Calculated properties

## ordered Zr₀.₇₅Ti₀.₂₅S₂ (space group P4̄3m)
HSE results
electron effective mass: 0.86 m₀

## AuSi₂ (space group Pbca)
r²SCAN results
cell volume per atom: 17.5 Å3/atom

## Cd2Pb2Se3Te (space group P3m1)
r²SCAN results
median photon energy hν for optical transitions: 4.286 eV

## Pt₉AuSn₂ (space group P4/mmm)
HSE results
lowest zone-center optical phonon frequency (negative if imaginary): 42.45 cm-1

## ordered Hf₀.₅Ti₀.₅Fe₂ (space group P3̄m1)
SCAN+rVV10 results
remark: doubtful
average DOS within approximately ±0.4 eV of the Fermi level: 0.618 states/eV per atom
spin polarisation of the electronic states near the Fermi level: -15.85 %
largest atomic spin magnetic moment: 2.474 μ_B

## BaGa₄O₇ (space group Pmn2₁), -1% biaxial strain in the (001) plane
r²SCAN results
cell volume per atom: 14.1 Å3/atom

## CaO₂ (calcium dioxide) (space group I4/mmm), at 4 GPa
SevenNet-0 (machine-learned potential) results
cell volume per atom: 11.9 Å3/atom

## YScO₃ (yttrium orthoscandate) (space group Pmn2₁)
TPSS results
remark: doubtful: it includes the strain energy of another functional's geometry
formation enthalpy: -3.51 eV/atom

## Ta₆FeAlGa (space group P6̄), +1% uniaxial strain along [0001], other dimensions held
r²SCAN results
average nearest-neighbor distance: 2.621 Å
min. Fe–1NN distance: 2.464 Å
longest Fe bond length in the first coordination shell: 2.464 Å

## Ti₄GaC₃ (space group P6₃/mmc), +1% biaxial strain in the (0001) plane
GGA-PBEsol results
average DOS within approximately ±0.4 eV of the Fermi level: 0.261 states/eV per atom
E_strained − E_unstrained: 3.175 meV atom⁻¹
mean biaxial stress (tension positive): 4.371 GPa

## Ag2Cr2O7 (space group C2/m)
MS0 results
harmonic mean of the directional hole effective masses: 1.375 m₀

## Au2InBi (space group Pmmm)
LDA results
formation enthalpy: -0.06 eV/atom

## Cl₃F (space group Cmc2₁)
PET-MAD-S 1.6+D3(BJ) (machine-learned potential) results
cell volume per atom: 23.9 Å3/atom

## Cd5ZnSe5Te (space group Pmm2)
Stillinger-Weber (force field) results
cell volume per atom: 27.8 Å3/atom

## Cd₂Al (space group Immm)
r²SCAN results
calculated density: 6.827 g cm⁻³
average nearest-neighbor distance: 2.916 Å
lattice parameter a: 2.916 Å
unit cell dimension b: 4.330 Å
lattice parameter c: 9.703 Å
first-shell ⟨d⟩ at the Cd site: 3.124 Å

## InBP₂ (space group P3m1)
SOGGA11 results
average DOS within approximately ±0.2 eV of the Fermi level: 0.239 states/eV per atom

## YCoGe (space group P6₃/mmc)
GGA-PBEsol results
average DOS within approximately ±0.2 eV of the Fermi level: 0.893 states/eV per atom
G_Hill: 41.70 GPa
E_Hill: 110.8 GPa
stiffness matrix element C11: 202.8 GPa
stiffness matrix element C12: 115.3 GPa
stiffness matrix element C13: 92.04 GPa

## BaPdZn₃ (space group Pm3̄m), at 2 GPa
HSEsol results
theoretical band gap Eg: 0.00 eV

## Ca₂NiN₂ (space group C2/m)
HSE results
remark: doubtful
theoretical band gap Eg: 0.66 eV

## NiPt₂AgAl₄ (space group Pmmm)
GGA-PBEsol results
formation enthalpy: -0.64 eV/atom

## BiS₂ (bismuth disulfide) (space group C2/m), at 1 GPa
PET-OMat-S (machine-learned potential) results
cell volume per atom: 24.2 Å3/atom

## ordered Hg₀.₄Zn₀.₆S₀.₄Te₀.₆ (space group R3m)
Stillinger-Weber (force field) results
cell volume per atom: 26.7 Å3/atom

## ordered GaTe₀.₅S₀.₅ (space group P3m1), P3m1 order with 17% unlike pairs
rev-vdW-DF2 results
cell volume per atom: 26.2 Å3/atom

## VCoGe (space group Pnma), -1.6% biaxial strain in the (001) plane
r²SCAN results
lattice parameter a: 5.927 Å
unit cell dimension b: 3.573 Å
lattice parameter c: 6.999 Å
calculated density: 8.177 g cm⁻³
average nearest-neighbor distance: 2.359 Å
min. Co–1NN distance: 2.284 Å

## 4Hb-TaSe2 (space group P63/mmc)
LDA results
average DOS within approximately ±0.4 eV of the Fermi level: 0.564 states/eV per atom

## Zr₂VNiGe₂ (space group P4̄m2)
LDA results
stiffness matrix element C13: 105.3 GPa
stiffness matrix element C33: 293.5 GPa
stiffness matrix element C44: 67.67 GPa
largest atomic spin magnetic moment: 0.311 μ_B
ν_VRH: 0.300
longitudinal acoustic velocity (polycrystalline average): 5.895 km s⁻¹

## In3BN3Sb (space group P3m1)
rev-vdW-DF2 results
formation enthalpy: 0.19 eV/atom

## Ti₅Ga (space group Cmmm)
vdW-DF3-opt1 results
average DOS within approximately ±0.2 eV of the Fermi level: 1.301 states/eV per atom

## ScZr₂In₃ (space group Cmmm)
MGGAC results
average DOS within approximately ±0.2 eV of the Fermi level: 0.745 states/eV per atom

## Mg₄IrPtIn₂ (space group P6̄m2)
MACE-MPA-0 (machine-learned potential) results
cell volume per atom: 20.0 Å3/atom

## MgCr2Cl6 (space group C2/m)
rVV10 results
lowest zone-center optical phonon frequency (negative if imaginary): -157.8 cm-1

## AgCu₂AlTe₄ (space group I4̄2m)
LDA results
cell volume per atom: 26.7 Å3/atom